First-principles data

* Al3InP4 (P-43m, cubic), Ca replacing In, ordered structure, atoms exchanged with the bulk elements: HSE06 hybrid DFT (remark: not converged with the cell's size; a lower state may be missing; not checked against measurements) ΔE_f(q = 0) with the Fermi energy at the VBM 1.00 eV
* C interstitial near the nitrided SiO2–4H-SiC(11-20) interface, 2.3 Å into the 4H-SiC from interface 2, bonded to 1 C + 1 N + 1 Si at charge +2, bonded to 4 Si at charge -1, Fermi level at the VBM of 4H-SiC, against graphite: HSE06 hybrid DFT (remark: one site in one model; the defect moves or rebonds away from this site; its depth differs with its charge; not checked against measurements) defect formation energy in charge state -1 7.34 eV